Simulation summary

| Compound | Symmetry | System | Functional | Net spin on all the N atoms [electrons] | Net spin on all the Pt atoms [electrons] | Net spin on all the Si atoms [electrons] |
|---|---|---|---|---|---|---|
| β-trisilicon tetranitride | P6₃/m | Ptᵢ center, net charge +1, spin state S = 1/2, defect symmetry ~Ci | DFT-HSE06 | 0.29 | 0.70 | 0.00 |